1. InGa<sub>3</sub>Te<sub>4</sub> (P3m1, trigonal), indium-site zinc, substitution level 1/4: MACE-MPA-0 (machine-learned potential) (remark: doubtful: it includes the strain energy of another functional's geometry) substitution energy 0.2 eV
2. HfPt2Se5Te (Cm), (010) surface, 3.8 Å film: r2SCAN (remark: doubtful: it includes the strain energy of another functional's geometry) surface energy 0.4 J/m2
3. (10-10)-oriented wurtzite SiC surface, 5.3 Å slab, dangling bonds saturated with H: PBEsol surface energy relative to the bulk and H2 molecules 0.009 J/m²
4. La4Mg3Zn (Im-3m), neutral Mg vacancy, 32-atom cell, from the pure elements: r2SCAN formation energy 1.0 eV
5. TiSn<sub>2</sub>S<sub>4</sub>Se<sub>2</sub> (Cm, monoclinic), 2D sheet, 1L nanosheet: r2SCAN+rVV10 cleavage energy 0.3 J/m2
6. LaRu2Al2B (P4/mmm), C substituting for B, 25% C: PBEsol density of states within about 0.4 eV of the Fermi level 0.396 states/eV per atom
7. D019 Ti3Ga (P63/mmc), (0001) surface, 11.5 Å film: PBEsol surface energy 2.2 J/m2
8. SnSi<sub>5</sub>C<sub>6</sub> (P3m1, trigonal), neutral silicon-on-tin antisite defect, 48-atom simulation cell, with respect to the elemental phases: vdW-DF (remark: doubtful: it includes the strain energy of another functional's geometry) formation energy -4.3 eV